| Crystal | Symmetry | System | Theory | Remark | Result |
|---|---|---|---|---|---|
| dissociation of adsorbed CH2N into adsorbed CH2 and N on Mo/N-terminated β-Mo2N(001) | - | - | RPBE//rev-vdW-DF2 | not checked against measurements | energy of reaction with all species adsorbed separately -0.21 eV |
| isolated neutral Co–Pd diatomic system | - | lowest electronic state found, relative to the separate atoms | scalar-relativistic LDA | not checked against measurements | E_int at R = 1.3 Å 24.93 eV; E_int at R = 1.4 Å 13.90 eV; E_int at R = 1.5 Å 6.937 eV; E_int at R = 1.6 Å 2.578 eV; E_int at R = 1.8 Å -1.635 eV; E_int at R = 2 Å -2.919 eV |
| gas-phase ion-pair formation e⁻ + PH2(OSiMe3) → PH(OSiMe3)⁺ + H⁻ + e⁻ | - | - | r2SCAN-D4//ωB97X-D3(BJ) | not checked against measurements | thermochemical threshold at 0 K 10.01 eV |
| amorphous InGaZnO4 of low density (4.75 g/cm³) | - | In atom (with a share of the trapped electrons; neighbours O at 2.10, 2.23, 2.31, 2.43 and 2.45 Å; nearest metal In at 2.81 Å; 2.02 Å from the defect) at an O vacancy (charge 0; the missing O was bonded to 3 In and 1 Ga; nearest metals In at 2.0 Å, Ga at 2.0 Å, In at 2.2 Å, In at 2.5 Å and Zn at 3.5 Å) | LAK on r2SCAN geometries | such values missed their lab check, which had only other elements; a learned potential made the glass | C_Q (e²qQ/h) of ¹¹⁵In -342 MHz; asymmetry parameter of the nuclear quadrupole interaction 0.20 |
| bare Mo(110) | - | W atom (in C4O4W; bonded to 4 C and O, and to 2 Mo of the surface) of the adsorbed product of the step W(CO)5* → W(CO)4* + CO* (earlier: W(CO)6 dissociates at its bond to CO), coverage 0.89 per nm² | r2SCAN+rVV10 | the product may have lower forms | smallest bonded W–C distance 2.04 angstrom; distance from W to its farthest bonded C neighbor 2.34 angstrom; bond distance R(W–O) 2.05 angstrom; shortest W–Mo_surf bond distance 2.63 angstrom; longest W–Mo bond length to the surface 2.77 angstrom; Δz above the uppermost heavy atom of the adsorbate-free surface 2.1 angstrom |
| wurtzite-structure AlN containing 4.17 at.% gallium and 4.17 at.% yttrium relative to total cations | - | stress-free, one quasi-random Al44Ga2Y2N48 cell | r2SCAN+rVV10 | the same calculation in HSE06 missed its lab check | calculated band gap (counting any defect levels) 4.45 eV |
| anatase titania | I41/amd, #141 | Ti-site Fe (Fe_Ti), charge 0, spin 2, about D2d symmetry | DD-PBE0 on HSE06 geometries | - | net unpaired spin on all iron atoms combined 3.45 electrons; net unpaired spin on all oxygen atoms combined 0.45 electrons; net unpaired spin on all titanium atoms combined 0.10 electrons |
| bare C54-TiSi2(001) | - | reaction MoOF4 → MoOF3* + F*, 1.57 nm² cell | RPBE//r2SCAN+rVV10 | not checked against measurements; its electronic state is in doubt; other bonds change too; the slab has a lower form | reaction energy to the adsorbed products, relative to the separated reactants -4.00 eV |
| a Si dangling bond (backed by three Si) near the interface of SiO2 on Si0.75Ge0.25(001) strained to Si | - | 0.8 Å into the Si0.75Ge0.25 from interface 2, total charge 0, reaction: Si-H + H2O → Si-OH + H2 | r²SCAN | one path at one site in one model; not checked against measurements | E_IS − [E(neutral passivated site) + E(H2O, gas)] 0.24 eV; transition-state energy E_TS referenced to the isolated neutral passivated dangling bond and H2O(g) 1.46 eV; final-state energy relative to the isolated neutral passivated site and gas-phase H2O 0.04 eV |
| gaseous C2N2 | - | name: cyanogen | ωB97M-V//ωB97X-D3(BJ) | - | vertical IE 13.33 eV; adiabatic ionization energy 13.11 eV; adiabatic EA 0.37 eV |
| second transition state in the aqueous cleavage of the Si-O bond of SiH-O at a corner of the cage Si4O6, whose other corners bear H (a cluster model of hydrogen silsesquioxane) by H3PO4 | - | 3 further explicit waters, etchant at 1 mol/L, associative path; at this point: Si-O breaks and 2 H transfers | B3LYP-D4/C-PCM | - | Si–O(leaving group) distance 1.898 angstrom; abs(ν_imag) 319 cm^-1 |
| β-silicon nitride | - | Mg-O pair (Mg_Si–O_N), charge +1, spin 1, on the N site with 3 Si at a mean 1.74 Å, about C1 symmetry, nucleus: N with 2 Si at 1.73 to 1.74 Å and 1 Mg at 2.01 Å, 3.09 Å from the atom with the most spin | r2SCAN on HSE06 geometries | in a test radical the isotropic part was over 25% off the all-electron value | ¹⁴N isotropic hyperfine coupling constant 13.4 MHz; b(¹⁴N) in A∥ = a + 2b 11.9 MHz |
| c-boron phosphide | - | interstitial Ni (Ni_i), neutral, 1e20 defects/cm³ | r2SCAN + T-matrix and Boltzmann transport | this method missed its lab check | average phonon-defect scattering rate at 1.5 THz due to force-constant changes only 0.12 ns⁻¹; average phonon-defect scattering rate at 2 THz due to force-constant changes only 0.40 ns⁻¹; average phonon-defect scattering rate at 3 THz due to force-constant changes only 2.5 ns⁻¹; average phonon-defect scattering rate at 4 THz due to force-constant changes only 11 ns⁻¹; average phonon-defect scattering rate at 6 THz due to force-constant changes only 110 ns⁻¹; average phonon-defect scattering rate at 8 THz due to force-constant changes only 70 ns⁻¹ |
| amorphous Ta2O5 film surface with an areal OH density of 4.7/nm² | - | bis(ethylcyclopentadienyl)ruthenium adsorbed on a full inhibitor layer of acetylacetone (enol) (bound by Hacac + OH* → C5H7O2* + H2O; 3.1 per nm²), 1.27 nm² cell | ωB97M-V//r2SCAN+rVV10 | not checked against measurements; crowded by its periodic images; one patch of a glass that a learned potential made; the slab has a lower form | adsorption energy of the intact molecule, negative when bound -1.08 eV |
| gas-phase reaction e + HfO(OH) → OH⁺ + HfO + 2e | - | - | CCSD(T)//ωB97X-D3(BJ) | not checked against measurements | thermochemical threshold at 0 K 17.51 eV |
| trigonal SiO2 (silicon dioxide) | P3121, #152 | α-quartz structure, in shear on (01-11) along [2-1-10], other stresses relaxed | RPBE | not checked against measurements; the indices depend on the axes' setting, which may be turned 180° about c from the usual one | γ_eng at τ_peak 30.3 % |